Computed values

formula & symmetry & case & theory & mean density of states in a window of roughly ±0.4 eV centred on E_F [states/eV per atom] & spin polarization around the Fermi energy [%] & net spin magnetization integrated over the cell [μ_B] & largest on-site spin moment [μ_B] \\
\hline
PtTe2 & P-3m1 & titanium incorporated on the platinum sublattice (Ti_Pt), 16.7% Ti doping & DFT-r2SCAN & 0.358 & 24.00 & 0.616 & 0.580 \\